Computed values

Formula, Space group, Theory, Enthalpy of formation [eV/atom]
FeSn(BO3)2, P-1, r²SCAN+U, -2.3